Computed values

Nb3PdH3 (P4/mmm), element: H by PBE -> calculated Eg of the H-free host 0.00 eV
LaGa2H (P3m1, #156), element: H by r2SCAN -> calculated Eg of the H-free host 0.00 eV
Na2CdH4 (Ama2, #40), element: H by r2SCAN -> calculated Eg of the H-free host 0.00 eV